Computed values

Within transition-state theory on optB88-vdW//r2SCAN+rVV10 (no better than guessing on published processes), the initial uptake of bis(cyclopentadienyl)ruthenium with no inhibitor on bare Ru(0001) versus hydroxylated monoclinic HfO2(-111), with 2.3 terminal OH and 2.3 bridging OH per nm² (precursor at 10 Pa) (remark: r2SCAN+rVV10 missed its lab check on sticking probabilities; first steps on ideal surfaces, not a film's selectivity; the reference surface relaxed to a lower form; this approach missed its lab check on selectivity; uptake on Ru(0001) may be too high; uptake on crystalline HfO2 may be too high) is found to have a log10 of the uptake rate on Ru(0001) over that on crystalline HfO2 (150 °C) of 15.7, a log10 of the uptake rate on Ru(0001) over that on crystalline HfO2 (250 °C) of 13.5 and a log10 of the uptake rate on Ru(0001) over that on crystalline HfO2 (350 °C) of 12.0.